crystal  theory  remark  result
the reaction 13/2 [Al(N(CH3)2)3]2(g) + 12 Ti(CH3)Cl3(g) → Ti3Al(s) + 12 Al(N(CH3)2)2(CH3)(g) + 9 TiCl4(g) + 15/2 HN(CH3)2(g) + 15/2 CH3NCH2(g)  rev-vdW-DF2  this method missed its lab check, putting depositions too far uphill  ΔE_el for the reaction 22.90 eV; free energy of reaction, ΔG_r, at 200 °C and a partial pressure of 1 bar for each gas 6.67 eV; free energy of reaction, ΔG_r, at 300 °C and a partial pressure of 1 bar for each gas 3.49 eV; free energy of reaction, ΔG_r, at 400 °C and a partial pressure of 1 bar for each gas 0.34 eV
CHCHCHCHCCC* dissociation to CCHCHCHCCC* + H* at the (110) surface of molybdenum  r²SCAN+rVV10//rev-vdW-DF2  the same calculation in rev-vdW-DF2 missed its lab check  barrier height from the adsorbed reactant to the transition state 0.44 eV